Compound & Space group & System & Theory & Result \\
\hline
Au1 Pd2 Zr1 & I4/mmm, No. 139 & point defect Ag(Pd), sublattice concentration 1/16 & MACE-MPA-0 (machine-learned potential) & energy of substitution 1.1 eV \\
Bi2 Ca1 Sn2 & Cmcm, No. 63 & (001) surface, 4.6 Å thick film & SG4 & electron work function 4.0 eV \\